{"compound": "Sn3GeO8", "space_group": "Pmmm", "system": "+0.5% biaxial strain in the (010) plane", "method": "rigid-ion Morse (force field)", "volume per atom [Å^3/atom]": 11.4}